DFT results

Task: estimate the MACE-MPA-0 (machine-learned potential) result for Y6Co4AgAu in I4/mmm.
Answer: bulk modulus 78 GPa

Q: What does PET-OMat-S (machine-learned potential) give for IrAuCu4 in Pmmm?
A: The bulk modulus is 162 GPa.

Q: What does r²SCAN give for ordered Rb0.5K0.5GeH3 in Pm?
A: The bulk modulus is 12 GPa.

Task: estimate the SevenNet-0 (machine-learned potential) result for Al2SnTe in I-42d.
Answer: bulk modulus 40 GPa

Q: What does MACE-MPA-0 (machine-learned potential) give for Rb3OsS4 in I4/mmm (remark: doubtful: it relaxed to a cell whose proportions differ from the given one's by over 8%)?
A: The bulk modulus is 17 GPa.

Q: What does optB88-vdW give for KZnBi in P4/nmm?
A: The bulk modulus is 22 GPa.

Task: estimate the PET-OMat-S (machine-learned potential) result for Si3As4 in P-43m.
Answer: bulk modulus 55 GPa

Task: estimate the B3LYP result for LiScNiSi in F-43m.
Answer: bulk modulus 109 GPa

Task: estimate the PET-OMat-S (machine-learned potential) result for Ta2PdNi3Al2 in P3m1.
Answer: bulk modulus 184 GPa

Task: estimate the GGA-PBEsol result for CaCu2Al in R-3m.
Answer: bulk modulus 61 GPa

Task: estimate the GGA-PBEsol result for PdCo2Sn4 in C2/m.
Answer: bulk modulus 121 GPa

Task: estimate the PET-OMat-S (machine-learned potential) result for vacancy-ordered double perovskite Rb2SnCl6 in Fm-3m (on the lattice of Cs2SnCl6).
Answer: bulk modulus 4 GPa